- non-crystalline HfO2 carrying 6.7 OH per nm² of surface, Si atom (bonded to O and 3 C) of intact adsorbed SiMe3(OEt), coverage 0.84 per nm²: r²SCAN on r²SCAN+rVV10 geometries (remark: one small patch, and a learned potential made the glass) Q_Bader of Si (ground state) 2.90 e, atoms-in-molecules (AIM) charge on Si with the core vacancy present and its charge counted 2.13 e, adsorbate Bader electron gain in the core-hole state (overstates charge transfer) 0.10
- tricarbonyl(2,3-dimethylbutadiene)ruthenium adsorbed on Mo(110), with half a layer of O in threefold hollows (2×1), coverage 0.89 per nm², intact: r²SCAN+rVV10 (remark: not checked against measurements; at best metastable, as a reacted form is lower in r2SCAN+rVV10) E_ads (negative for stable adsorption) -1.68 eV
- CH3CH2CH2* → CH3CH2CH* + H* on the Al-terminated Al3Ti(110) surface: rev-vdW-DF2 (remark: not checked against measurements) reaction energy with each species adsorbed separately 0.20 eV
- the product complex of the gas-phase ligand exchange WOCl4 + AlH3 → WH(O)Cl3 + AlH2Cl, singlet: ωB97X-D3(BJ) entropy minus the summed entropies of the isolated reactants, all at 1 bar and 298 K -136.1 J/(mol K), r(W–Al) for the extra bond linking the two reactants 3.04 Å, Mayer bond order for the additional inter-reactant W-Al bond 0.20, r(W–H) for the extra bond linking the two reactants 1.99 Å, Mayer bond order for the additional inter-reactant W-H bond 0.38, r(Cl–Al) for the extra bond linking the two reactants 2.27 Å
- uncharged 180° domain wall in an SnS-type monolayer of SnS, at +4% strain along the armchair axis with the other axis held, started on a row with an upper metal, two walls per 10 cells: r²SCAN+rVV10 (remark: not checked against measurements; the wall may be at a saddle, and functionals differ widely) σ_DW (negative if stripe domains are more stable) 83.85 meV/Å, wall width (from the steepest gradient between rows) 5.1 Å, max. polar off-centering between DWs divided by the monodomain value 1.01
- beta-Si3N4 [P63/m], interstitial N, charge -1, on the N site with 3 Si at 1.73 to 1.74 Å, atom: Si with 5 N at 1.74 to 1.84 Å, 1.8 Å from the defect: r2SCAN meta-GGA QTAIM atomic charge of Si in the ground state 3.12 e, change in Si Bader charge relative to the perfect crystal 0.04 e
- perovskite-phase GdScO3, (001) film at -1% biaxial strain, space group P21/m, pseudocubic axes a ≤ b: PBEsol on r²SCAN+rVV10 geometries (remark: not checked against measurements) mean Z*_aa(Gd) 4.04 e, site-averaged b-axis Born effective charge of gadolinium 3.52 e, average Born effective charge of Gd along the c axis 4.05 e, mean Z*_aa(Sc) 4.13 e, site-averaged b-axis Born effective charge of scandium 3.95 e, average Born effective charge of Sc along the c axis 4.04 e
- bare (0001) surface of α-Al2O3, Cl atom (in Cl5Si2; bonded to Si, and to Al of the surface; Cl-Si 2.20 Å, Cl-surface Al 2.51 Å; one of 2 alike) of reacted Si2Cl6 (split into Cl5Si2 (on Al and O) and Cl (on Al)), coverage 0.73 per nm²: r²SCAN on r²SCAN+rVV10 geometries (remark: other products may be lower) Q_Bader of Cl (ground state) -0.76 e, atoms-in-molecules (AIM) charge on Cl with the core vacancy present and its charge counted -0.05 e, adsorbate Bader electron gain in the core-hole state (overstates charge transfer) 0.13, difference between the highest and lowest initial-state Cl 2p3/2 shifts of like atoms 0.20 eV
- O interstitial in amorphous In-Zn-O (In:Zn = 5:1), at a site where it rests at charge 0 as a peroxide ion, with O bonded to In at 2.19 Å, In at 2.20 Å, In at 2.64 Å, and O bonded to In at 2.13 Å, In at 2.29 Å, Fermi level at the conduction band minimum, against ½O2: r2SCAN meta-GGA (remark: a learned potential made the glass; not checked against measurements, and a related check on crystals missed; one site in one model) charged-state formation energy (q = -2) 0.44 eV
- gas-phase dissociative electron attachment e⁻ + HfCl3(NMe2) → HfCl3⁻ + NMe2: PBE0-D3(BJ)//ωB97X-D3(BJ) (remark: not checked against measurements) minimum energy thermochemically required for the reaction at 0 K 2.90 eV
- clean Cu(111) surface, N atom (bonded to 2 F, and to 2 Cu of the surface) of intact adsorbed NF2, coverage 1.14 per nm²: RPBE ΔSCF on r²SCAN+rVV10 geometries (remark: not checked against measurements) N 1s binding energy shift relative to N bonded to 3 H in gas-phase NH3, with the work function of the adsorbate-free surface added -0.30 eV
- gas-phase ion-pair dissociation e⁻ + SiClI2 → SiI2⁺ + Cl⁻ + e⁻: r²SCAN-D4//ωB97X-D3(BJ) (remark: not checked against measurements) minimum energy thermochemically required for the reaction at 0 K 8.09 eV
- TiF3⁻ + Cl dissociation channel of isolated TiF3Cl⁻: ωB97M-V//ωB97X-D3(BJ) (remark: not checked against measurements) energy of dissociation at 0 K 5.05 eV
- (2×2) phase of fcc-site O on Ir(111) at 1/4 ML coverage, C atom (bonded to 3 H and N; C-N 1.45 Å; one of 4 alike) of intact adsorbed ZrCp(NMe2)3, coverage 0.98 per nm²: r²SCAN on r²SCAN+rVV10 geometries (remark: the hole is probably overscreened in this small cell; a charge-transfer final state, so the main line may lie higher) atoms-in-molecules (AIM) charge on C with the core vacancy present and its charge counted -0.74 e, adsorbate Bader electron gain in the core-hole state (overstates charge transfer) 0.67
- amorphous gallium zinc oxide with an atomic Ga:Zn ratio of 5:1, O atom (bonded to 2 Ga and 1 Zn; 3.61 Å from the defect) at interstitial H (charge +1; as a hydroxyl; nearest metals Ga at 2.3 Å, Ga at 2.4 Å, Ga at 2.5 Å, Ga at 2.5 Å and Ga at 3.1 Å): HSE06 on r²SCAN geometries (remark: such values missed their lab check; a learned potential made the glass) ¹⁷O C_Q 5.02 MHz
- ZrCp(NMe2)3 adsorbed on dried amorphous SiO2, with strained, exposed Si and 1.4 free OH per nm², coverage 0.69 per nm², intact: HSE06-D3//r²SCAN+rVV10 (remark: the same calculation in r2SCAN+rVV10 missed its lab check; partly dissociated, with a bond stretched by over 18%; one small patch, and a learned potential made the glass; the surface is metastable, as it has a lower form; at best metastable, as a reacted form is lower in r2SCAN+rVV10) E_ads (negative for stable adsorption) -3.49 eV
- gaseous TiFCl⁻, doublet, anion of: chlorofluorotitanium: B2GP-PLYP-D3(BJ)//ωB97X-D3(BJ) (remark: a ground state's spin is unsure; spin-contaminated) electronic energy of the S = 3/2 state relative to the S = 1/2 state 0.21 eV
- one Pd atom on a free-standing octahedral (1T) HfS2 monolayer missing one S atom from the upper face and a nearest S atom from the lower face, where it lands: r²SCAN+rVV10 (remark: this method missed its lab check) perpendicular distance from the mid-plane of the sheet 1.55 Å
- reaction Sc(MeCp)2* → Sc(cyclo[C(CH2)CHCHCHCH])(MeCp)* + H* on Al/Sc-terminated Al3Sc(111): optB88-vdW//rev-vdW-DF2 (remark: the same calculation in rev-vdW-DF2 missed its lab check) activation barrier relative to the adsorbed reactant 1.23 eV
- Si(001)-2×1 with all other surface sites capped by H, band of the wag of GeH2 bonded to two Si (mixed with the twist of GeH2 bonded to two Si; one mode per cell) at the reacting site before the step Cl* + H* → HCl(g) (with one atom from each of two neighbouring top atoms that aren't dimerised (GeH-Cl and GeH-H); each site atom also has an outer H), 2.4 nm² cell: r²SCAN+rVV10 contrib. of named motion to band 72 %
- amorphous indium gallium zinc oxide with an atomic ratio of In:Ga:Zn = 4:1:1, O atom (bonded to 3 In and 1 Ga; 3.35 Å from the defect) at an O vacancy (charge 0; the missing O was bonded to 3 In and 1 Zn; nearest metals In at 1.9 Å, In at 2.0 Å, In at 2.4 Å, Zn at 2.7 Å and Ga at 3.6 Å): r2SCAN meta-GGA (remark: not checked against measurements; a learned potential made the glass; it may ionize in a larger cell; with the core hole its sign may differ) initial-state O 1s binding energy relative to the average for oxygen in the defect-free film 0.29 eV, initial-state oxygen 1s core-electron binding energy minus that of the same atom without the defect 0.27 eV
- wurtzite AlN with 4.17% B on the cation sublattice, (0001) film at -1% biaxial strain, one quasi-random Al46B2N48 cell, uniform polarization reversal through the layered hexagonal structure: r²SCAN+rVV10 half of the polarisation reversal 2P_s along the c-axis 141.9 μC cm⁻², average anion displacement relative to the cations 1.204 Å, path-averaged effective charge of an anion -2.95 e
- InTiNi2 [Fm-3m], r2SCAN structure: r²SCAN with spin–orbit coupling + Boltzmann transport with a constant mean free path (remark: the same calculation in r2SCAN missed its lab check; the lattice has imaginary phonons at 295 K in one or more functionals; the mean Hall coefficient's sign depends on the scattering that is assumed) low-field ordinary Hall constant at 295 K (positive if hole-like) -0.023 ×10⁻¹⁰ m³/C
- SiH3* adlayer on TiSi(210) (Si termination, b < c < a), 0.97 nm² cell: rev-vdW-DF2 work function at an adsorbate density of 8.2 nm⁻² 4.55 eV, mean atoms-in-molecules (Bader) net charge per adsorbate at 8.2 per square nanometre -0.22 e